Compound  Space group  System  Functional  Remark  Result
YAg2GaAl(100)  P4/nmm, no. 129  6.2 Å film  PBEsol  -  E_vac − E_F 4.01 eV
MgNiN(110)  P4/mmm, no. 123  6.6 Å film  PBEsol  doubtful  total magnetic moment per atom 0.04 μB per atom